## Mg4CuIn (C2/c), Sn-for-Mg substitution (Sn_Mg) (13-fold site), 1 in 16
r2SCAN results
electronic DOS in a window of about ±0.4 eV centered on the Fermi energy: 0.359 states/eV per atom

## CaLa4Zn5(1 1 0) surface (P4/mmm), 5.2 Å film
r2SCAN results
mean NN distance: 3.034 Å
geometric slab thickness excluding atomic radii: 2.980 Å
shortest interatomic distance d_min: 3.017 Å

## Hf4NbC4 (I4/m), Mo-for-Nb substitution (Mo_Nb), 1 in 4
r2SCAN results
substitutional energy: 0.88 eV

## ordered Sn0.25Ge0.75Se0.875Te0.125 (Pm), neutral Te self-interstitial (Te_i), 32-atom cell, from the pure elements
revTPSS results
remark: doubtful: it includes the strain energy of another functional's geometry
formation enthalpy: 1.72 eV

## Ti2Pd2In, (100) film, about 11 Å thick (on the ordered crystal's own axes), with Ag for the outermost Pd
PBEsol results
remark: doubtful: the cells may be in different spin or electronic states, so their differences needn't come from the stated change
electronic DOS in a window of about ±0.2 eV centered on the Fermi energy: 1.020 states/eV per atom

## Sn3O4 (P21/c), sheet, 1 layer
rev-vdW-DF2 results
calculated smallest valence-to-conduction band gap at the same k-point: 2.759 eV

## Hf5RuRh4, (110) thin film, about 9 Å thick, with Ni for the outermost Rh
HISS results
calculated VBM–CBM gap: 0.00 eV

## Fe3Te8 (R-3), Mn substituting for Fe, 1 in 9
HSE06 results
net spin magnetisation per cell: 14.95 μ_B
maximum site-projected spin moment: 4.357 μ_B

## ScNi8P2(0 0 1) surface (C2/m), 6.7 Å film
vdW-DF-cx results
electronic DOS in a window of about ±0.2 eV centered on the Fermi energy: 0.631 states/eV per atom

## PdCu3(1 0 0) surface (I4/mmm), 7.4 Å film
HSE06 results
calculated VBM–CBM gap: 0.00 eV
observed: bulk PdCu3 (Fm-3m): band gap 0 eV (a metal, no gap)

## Fe2B3 (P63/mmc), Ni substituting for Fe, 25% Ni
TM results
electronic DOS in a window of about ±0.4 eV centered on the Fermi energy: 0.392 states/eV per atom

## HfZr2Ni4Ge2Si2 (Immm)
LDA (VWN) results
calculated VBM–CBM gap: 0.00 eV

## Sc4As3Se (Pm-3m), Cl substituting for Se, 1 in 4
r2SCAN results
substitutional energy: 0.75 eV

## MnNbO4 (I-4m2)
PBEsol results
bulk elastic modulus: 158 GPa

## Ti5Nb2(0 0 1) surface (C2/c), 5.4 Å film
r2SCAN results
remark: doubtful: the cells may differ in a second way, such as a distortion that only some of them made, so their differences needn't come from the stated change
electronic DOS in a window of about ±0.2 eV centered on the Fermi energy: 1.300 states/eV per atom

## CsICl6(11-20) surface (R-3m), 15.0 Å film
PBEsol results
IP: 7.23 eV